DFT results

rev-vdW-DF2 gives a two-dimensional structure of Bi2Te3 a theoretical Eg^dir of 1.272 eV. r²SCAN predicts that YScO3 in P-3m1 (2 + 2 superlattice) has a reciprocal of the direction-averaged inverse hole effective mass of 1.259 m_0. PBE predicts that a sheet of VTeSe (remark: doubtful) has an electron affinity (EA) of 4.74 eV. MACE-MPA-0 (machine-learned potential) predicts that rhombohedral InScGaAlO6 in R3, No. 146 (2 + 2 superlattice) has a ΔHf of -2.59 eV atom⁻¹. LAK predicts that a sheet of GaSe (two layers, turned 180°, Se over Se) has an electron affinity (EA) of 3.31 eV. MS2 predicts that a sheet of NiClBr (two layers, turned 180°, Cl over Cl) has a largest local magnetic moment (spin contribution) of 1.587 μB. PBE+D3(BJ) predicts that a two-dimensional structure of GaTe (two layers, parallel, Te over Ga) has an interlayer binding energy of the bilayer of 0.308 J/m². LDA predicts that monoclinic SiGeN2O in Cm, No. 8 (1 + 1 superlattice) (remark: doubtful) has a reciprocal of the direction-averaged inverse hole effective mass of 2.990 m_0. PBE gives trigonal LaLuY2O6 in P3m1, No. 156 (2 + 2 superlattice) a ΔHf of -3.50 eV atom⁻¹. PW91 gives monoclinic ZnCdHg2S4 in Pm, No. 6 (1 + 1 superlattice) an average electron effective mass of 0.07 m_0. PBEsol predicts that TaVCN in P3m1 has an average DOS within approximately ±0.4 eV of the Fermi level of 0.598 states/eV per atom. HSE03 gives tetragonal InGaP2 in P-4m2, No. 115 a theoretical band gap Eg of 1.75 eV. When Ga0.5In0.5P (alloy, F-43m) is measured, the band gap is 1.98 eV. PBEsol predicts that Cd4S2TeSe in I-42m has a ΔHf of -0.52 eV atom⁻¹. r²SCAN predicts that tetragonal FeMoCo3Pt3 in P-4m2, No. 115 (1 + 1 superlattice) has an average DOS within approximately ±0.4 eV of the Fermi level of 0.760 states/eV per atom, a DOS spin polarization near EF of -23.63 % and a largest local magnetic moment (spin contribution) of 3.192 μB. SCAN gives ZrSnSe4 in Cmmm (remark: doubtful: it includes the strain energy of another functional's geometry) a ΔHf of -0.76 eV atom⁻¹. PBEsol predicts that orthorhombic NbWRe2P4 in Pmm2, No. 25 (2 + 2 superlattice) has an average DOS within approximately ±0.4 eV of the Fermi level of 0.498 states/eV per atom.